First-principles data

According to r2SCAN+rVV10, the reaction N-H* + Si(nPr)Cl3 → N-Si(nPr)Cl2* + HCl (Si(nPr)Cl3 = trichloro(propyl)silane) on amorphous Si<sub>3</sub>N<sub>4</sub>, surface groups: 4.3 NH<sub>2</sub>/nm² + 4.3 NH/nm² (1.16 nm² supercell) (remark: its edge-sharing tetrahedra may be unusually reactive; one patch of a glass that a learned potential made; the slab has a lower form) has a d_Si-N (new bond, product state) of 1.69 Å.